r²SCAN+U predicts that Li2FeBr4 [Cmmm, orthorhombic] has a density of 3.94 g/cm³ and an energy above competing phases of 2 meV/atom. r²SCAN+rVV10 predicts that hafnium pentatelluride [Cmcm, orthorhombic] has a formation energy of -0.5 eV per atom. r2SCAN predicts that Li2BaPbO4 [I-42m, tetragonal] has a formation energy of -1.9 eV per atom. r2SCAN gives LiAsO3 [R3c] a formation energy of -1.6 eV per atom.